Simulation summary

When a sheet of Hf2SnS5Se is calculated with rSCAN, the ionization energy is 6.67 eV.